harmonic transition-state theory on RPBE//rev-vdW-DF2 run on the reaction SiH3OC(CF3)(CHC(CF3)(O))* → hfac* + SiH3* on Ir(111), hfac: hexafluoroacetylacetonate (remark: the path may rise further; it probably has a faster way to split; only an estimate, as no saddle converged; further bonds break past the saddle) finished: log10 of the reverse rate coefficient in s⁻¹ per surface site at 300 °C, for unit coverages of the reacting species = 9.9, log10 of the reactive sticking coefficient at 300 °C = -10.7
harmonic transition-state theory on RPBE//rev-vdW-DF2 run on Br loss from MoBr2* to give MoBr* and Br* on the Si-terminated (10-11) facet of hexagonal-phase MoSi2 (remark: the surface itself rearranges) finished: log10 of the reverse rate coefficient in s⁻¹ per surface site at 300 °C, for unit coverages of the reacting species = 7.3
harmonic transition-state theory on r2SCAN+rVV10//rev-vdW-DF2 run on CoCl2* → CoCl* + Cl* on Co-precovered Al/Co-terminated CoAl(110) (17.6 Co/nm²), A = 0.91 nm² (remark: the same calculation in rev-vdW-DF2 missed its lab check on clean surfaces' barriers; the energy of spin polarization is rev-vdW-DF2's; an adsorbed state may be short-lived; the barrier may be too high, as the path starts above the reactants' lowest state; the slab's lower magnetic state isn't used; may be off by tenths of an eV, from the treatment of spin) finished: log10 of the reverse rate coefficient in s⁻¹ per surface site at 300 °C, for unit coverages of the reacting species = 7.9
harmonic transition-state theory on RPBE//rev-vdW-DF2 run on Ni(PF3)2* → Ni(PF3)* + PF3* on Al-terminated Ni2Al3(10-11) (remark: an adsorbate has partly split) finished: log10 of the reverse rate coefficient in s⁻¹ per surface site at 300 °C, for unit coverages of the reacting species = -0.5
harmonic transition-state theory on RPBE//rev-vdW-DF2 run on *HCOOH → *CHOH + *O on CH2CHCH2*-precovered Mo(110), 2.7 CH2CHCH2* nm⁻², A = 1.12 nm² (remark: an adsorbed state may be short-lived) finished: log10 of the reverse rate coefficient in s⁻¹ per surface site at 300 °C, for unit coverages of the reacting species = -2.2
harmonic transition-state theory on rev-vdW-DF2 run on Pt(PF3)(ads) → Pt(ads) + PF3(ads) on PtSi(011) (b < a < c), Si termination, Si precoverage 10.1 nm⁻², A = 1.58 nm² (remark: this method missed its lab check on clean surfaces' barriers; the surface itself rearranges; the saddle has no imaginary mode on a rigid slab) finished: log10 of the reverse rate coefficient in s⁻¹ per surface site at 300 °C, for unit coverages of the reacting species = 6.8
harmonic transition-state theory on optB88-vdW//rev-vdW-DF2 run on reaction AlCpCl* → AlCl* + (Cp)* on Al-terminated NiAl(100) (remark: the same calculation in rev-vdW-DF2 missed its lab check on barriers) finished: log10 of the reverse rate coefficient in s⁻¹ per surface site at 300 °C, for unit coverages of the reacting species = -2.7
harmonic transition-state theory on r2SCAN+rVV10//rev-vdW-DF2 run on surface dissociation step Hf(NH3)I* + * → Hf(NH3)* + I* on Hf/N-terminated HfN(100) (remark: the same calculation in rev-vdW-DF2 missed its lab check on barriers; a lower minimum than the products' lies just after the saddle) finished: log10 of the reverse rate coefficient in s⁻¹ per surface site at 300 °C, for unit coverages of the reacting species = 13.1
harmonic transition-state theory on RPBE//rev-vdW-DF2 run on elementary step cyclo[C(CCH3)CHCHCHCH]* → cyclo[C(CCH2)CHCHCHCH]* + H* on the Co/Si-terminated CoSi2(110) surface finished: log10 of the reverse rate coefficient in s⁻¹ per surface site at 300 °C, for unit coverages of the reacting species = 10.8
harmonic transition-state theory on rev-vdW-DF2 run on surface reaction HCHO_ads → HCO_ads + H_ads on Rh(111) with 11.9 × 10¹⁴ cm⁻² of preadsorbed F, A = 1.01 nm² (remark: this method missed its lab check on clean surfaces' barriers; an adsorbed state may be short-lived; the barrier may be too high, as the path starts above the reactants' lowest state; only an estimate, as no saddle converged) finished: log10 of the reverse rate coefficient in s⁻¹ per surface site at 300 °C, for unit coverages of the reacting species = 11.2
harmonic transition-state theory on optB88-vdW//rev-vdW-DF2 run on the reaction Ru(cyclo[CCHCHCHCH])(CH3)(CO)2* → Ru(CH3)(CO)2* + cyclo[CCHCHCHCH]* on Ru(0001) (remark: the same calculation in rev-vdW-DF2 missed its lab check on barriers; a ligand is bound by another atom than usual) finished: log10 of the reverse rate coefficient in s⁻¹ per surface site at 300 °C, for unit coverages of the reacting species = 11.1
harmonic transition-state theory on RPBE//rev-vdW-DF2 run on hydrogen transfer to the surface (Si2H6* → SiH3SiH2* + H*) on Si-terminated C54-TiSi2(111) with an initial I adatom density of 5.9 nm⁻², A = 1.36 nm² (remark: the surface itself rearranges; the layer rearranges into a higher form than its reference, and a lower one may exist; the layer has a lower arrangement that the search missed) finished: log10 of the reverse rate coefficient in s⁻¹ per surface site at 300 °C, for unit coverages of the reacting species = 9.4
harmonic transition-state theory on r2SCAN+rVV10//rev-vdW-DF2 run on the reaction AlH(CH3)2* → Al(CH3)2* + H* on Al-terminated Al3Ti(110) precovered with 10.0 Cl per nm², 1.4 nm² cell (remark: the same calculation in rev-vdW-DF2 missed its lab check on clean surfaces' barriers; the surface itself rearranges; the layer rearranges into a lower form than its reference; an adsorbed state may be short-lived; the layer has a lower arrangement that the search missed; the barrier may be far too high, as the path may not begin at the reactant's lowest pose; the saddle has no imaginary mode on a rigid slab; may include a further rebuilding of the surface) finished: log10 of the reverse rate coefficient in s⁻¹ per surface site at 300 °C, for unit coverages of the reacting species = 1.5
harmonic transition-state theory on RPBE//rev-vdW-DF2 run on Ta(NH3)F5*-to-Ta(NH2)(HF)F4* step on an ε-TaN(10-11) slab terminated by N atoms (remark: the barrier may be far too high, as the path may not begin at the reactant's lowest pose; only an estimate, as no saddle converged) finished: log10 of the reverse rate constant in s⁻¹ at 300 °C = -0.3
harmonic transition-state theory on RPBE//rev-vdW-DF2 run on reaction of adsorbed Co(tmeda)Cl2 with adsorbed Si to give adsorbed Co(tmeda)Cl and adsorbed SiCl on Co(0001), tmeda: tetramethylethylenediamine (remark: a pose with a barely broken bond is lower; close to its periodic image, so may depend on the cell's size; only an estimate, as no saddle converged; further bonds break past the saddle) finished: log10 of the reverse rate coefficient in s⁻¹ per surface site at 300 °C, for unit coverages of the reacting species = 5.9
harmonic transition-state theory on rev-vdW-DF2 run on SiH2I2* → SiHI2* + H* step on Si-terminated NbSi2(10-12) at a CH3O precoverage of 7.8 nm⁻², A = 1.53 nm² (remark: this method missed its lab check on clean surfaces' barriers; the surface itself rearranges; includes a transfer of charge that depends on the cell, and is probably overstated; the barrier may be too high, as the path starts above the reactants' lowest state; the layer rearranges into a higher form than its reference, and a lower one may exist; the barrier may be too low, as DFT didn't follow the whole path) finished: log10 of the reverse rate coefficient in s⁻¹ per surface site at 300 °C, for unit coverages of the reacting species = 3.7